DFT results

Crystal & Theory & Remark & Thermochemical threshold energy at 0 K [eV] \\
\hline
the gas-phase ion-pair formation e⁻ + AlClI → AlI⁺ + Cl⁻ + e⁻ & PBE0-D3(BJ)//ωB97X-D3(BJ) & not checked against measurements & 8.30 \\
the gas-phase dissociative electron attachment e⁻ + MoCl3Br → MoCl3 + Br⁻ & B2GP-PLYP-D3(BJ)//ωB97X-D3(BJ) & not checked against measurements & -0.28 \\